Calculated properties

LAK on r2SCAN geometries run on am-InGaZnO4, In atom (bonded to 6 O; 2.71 Å from the defect) at interstitial H (charge +1; as a hydroxyl; nearest metals In at 2.5 Å, In at 2.7 Å, In at 2.7 Å, Ga at 2.7 Å and Ga at 2.8 Å) (remark: such values missed their lab check, which had only other elements; a learned potential made the glass) finished: quadrupole coupling C_Q of ¹¹⁵In = 100 MHz